Calculations on MgSiO3 in R32 with DFT-PBE yield a static dielectric constant of 11. Experiment gives MgSiO3 (phase not stated) a static permittivity of 6 (ceramic, at 1 MHz).

With DFT-PBE, we obtain for MgCdZn2O4 in Pm, no. 6 (remark: doubtful) a static dielectric constant of 10.

With DFT-PBE, we obtain for Ca2Be4AsP3 in Cm, no. 8 (remark: doubtful) a static dielectric constant of 16.

With DFT-PBEsol, we obtain for sphalerite zinc telluride (remark: doubtful) a static dielectric constant of 11. When it is measured, the static permittivity is 10.1 (300 K).